Calculated properties

HSE06 gives SrAu4Bi4 (space group I4/m) an average volume per atom of 28 Å³ per atom.

HSEsol predicts that K3Au2Br5 (space group I4/mmm) has a calculated lowest direct band-gap energy E_dir of 2.212 eV.

vdW-DF2 predicts that ordered In₀.₅Ga₀.₅Sb (space group No. 156) has a frequency of the lowest Γ-point optical mode (negative values denote imaginary frequencies) of 32.23 1/cm.

r2SCAN predicts that CoFeNi₄ (space group No. 47) has a formation energy from the elements of -0.1 eV per atom.

PBEsol predicts that FeNi₄Pt₄ (space group No. 139) has a formation energy from the elements of -0.1 eV per atom.

AM05 predicts that GST124 (GeSb₂Te₄) (space group No. 119) has an average volume per atom of 31 Å³ per atom.

PBEsol predicts that ordered BaMo₀.₅W₀.₅O₃ (space group No. 225) (remark: doubtful) has a G_VRH of 95.78 GPa, an aggregate Young's modulus Y (VRH) of 246.7 GPa, an elastic modulus C11 of 355.4 GPa, an elastic modulus C12 of 112.6 GPa, an elastic modulus C44 of 81.69 GPa and a ν (Hill average) of 0.288.

PBEsol gives Cr₄Nb₅W (space group No. 123) a bulk modulus B of 226 GPa.

SOGGA predicts that Pt3In (space group I4/mmm) has a bulk modulus B of 234 GPa.

PBEsol gives Ca2HfO4 (space group I4/mmm) a hole eff. mass (directional harmonic avg.) of 1.357 m₀.

SCAN+rVV10 predicts that ordered Mg₀.₅Hg₀.₂₅Zn₀.₂₅S (space group No. 121) has an effective mass of electrons of 0.22 m₀.

vdW-DF2 predicts that HfSnS3Se (space group Pm) (remark: doubtful: this method may have relaxed the cell to another structure than the given one; without LO-TO splitting) has a highest phonon wavenumber at q = 0 (without LO–TO splitting) of 308 1/cm.